Formula & Space group & Method & Result \\
\hline
Al$_{3}$CuNbTi & R3m, no. 160 & PET-OMAD-S (machine-learned potential) & shear modulus (Hill average) 92.55 GPa; Young's modulus (Hill average) 224.2 GPa; elastic constant C11 250.6 GPa; elastic constant C12 59.04 GPa; elastic constant C13 69.43 GPa; elastic constant C33 267.9 GPa \\
OsMnSi$_{4}$ & P4/mmm, no. 123 & DFT (PBEsol) & bulk modulus 194 GPa \\